According to RPBE, the (001) surface of NdNiCuSi2 (space group I-4m2, No. 119) has an adsorption energy of N by RPBE of -0.83 eV.
At the r2SCAN level, the (112) surface of orthorhombic SmCoO3 (spin polarization neglected) shows a surface energy of 1.7 J/m².
According to r2SCAN, the (001) surface of Ca2Pd2Ag (space group Immm, No. 71) has a surface energy of 0.9 J/m².
At the r2SCAN level, LaFeCoP2 (space group I-4m2, No. 119) shows a formation energy of -1.0 eV per atom.
At the r2SCAN level, Pd2Pt2Te (space group Cmcm, No. 63) shows a formation energy of -0.2 eV per atom.
According to r2SCAN+rVV10, the (0001) surface of ZrSi2N4 (space group P-3m1, No. 164) has an ionization potential of 6.7 eV.
At the r2SCAN level, K2Pt7 (space group R-3m, No. 166) shows a density of 14.09 g/cm³, an energy above competing phases of 54 meV/atom, a cohesive energy of 4.77 eV/atom and a states at Fermi level of 0.59 per eV per atom.
According to r2SCAN+rVV10, the (0001) surface of HfNH (space group R-3m, No. 166) has a surface energy of 0.9 J/m².